Within HSE06 (relaxed in HSE06), H_i in amorphous InGaZnO4 with a low mass density of 5.53 g/cm³ (168-atom sample no. 8) (remark: a learned potential made the glass; not checked against measurements; the RPA puts such levels lower in energy) is found to have a transition level below conduction band (+1/-1, between each charge's most stable site, counting only the hydride at -1) of -0.69 eV and a transition level below conduction band (+1/-1, between each charge's most stable site) of -0.31 eV.